Crystal  System  Theory  Remark  Result
amorphous InGaZnO<sub>4</sub> generated with a cooling rate of 3 K/ps  Zn atom (bonded to 4 O; 3.31 Å from the defect) at an O vacancy (charge +2; the missing O was bonded to 2 Ga and 1 Zn; nearest metals Ga at 1.9 Å, Zn at 1.9 Å, Ga at 2.0 Å, Zn at 3.2 Å and Zn at 3.3 Å)  r²SCAN  such values missed their lab check; a learned potential made the glass  ⁶⁷Zn C_Q 30.7 MHz; asymmetry η<sub>Q</sub> of the quadrupole coupling tensor 0.58
In-Zn-O in the amorphous phase (In:Zn at. ratio 1:1)  Zn atom (bonded to 5 O; to 4 O without the defect; 3.75 Å from the defect) at interstitial H (charge -1; as H on metal; nearest metals In at 1.8 Å, Zn at 1.9 Å, In at 2.5 Å, In at 2.8 Å and Zn at 2.8 Å)  LAK on r2SCAN geometries  such values missed their lab check; a learned potential made the glass; usually not the lowest form at this charge  ⁶⁷Zn C_Q -14.2 MHz